Simulation summary

SiTe2 (space group I-42d) by LDA (remark: doubtful: it relaxed to a cell whose proportions differ from the given one's by over 8%) => Hill-averaged shear modulus GH 9.86 GPa, E_VRH 24.78 GPa, second-order elastic constant C11 38.61 GPa, second-order elastic constant C12 -0.79 GPa, second-order elastic constant C13 25.29 GPa
MnP-type NiSi (space group Pnma), +1% uniaxial strain along [100] by SevenNet-l3i5 (machine-learned potential) => wavenumber of the lowest-lying optical phonon at the Brillouin zone centre (negative if imaginary) 127.3 1/cm